Simulation summary

crystal; system; functional; remark; electron affinity from the bulk CBM, averaged over both surfaces [eV]
(110) slab in vacuum with 2 cation layers cleaved from bulk α-PbO₂-type TiO₂ (space group Pbcn); Miller indices referred to a 4.5 × 5.5 × 4.9 Å cell, clean surface; one-shot HSE06 on r²SCAN+rVV10 orbitals and geometries; "not checked against measurements; one-shot gaps come out too wide in this compound; the k-mesh can miss a band edge"; 3.34